[DFT-r2SCAN] orthorhombic VIrSi (Pnma): TDDFT reflectance at 58.4 nm = 22.0 %, TDDFT reflectance at 30.4 nm = 0.48 %, TDDFT absorption depth at 58.4 nm = 8.4 nm, TDDFT absorption depth at 30.4 nm = 19.8 nm
[DFT-r2SCAN] monoclinic Mo3Pt (P2_1/m): TDDFT reflectance at 58.4 nm = 32.7 %, TDDFT reflectance at 30.4 nm = 4.23 %, TDDFT absorption depth at 58.4 nm = 5.1 nm, TDDFT absorption depth at 30.4 nm = 5.7 nm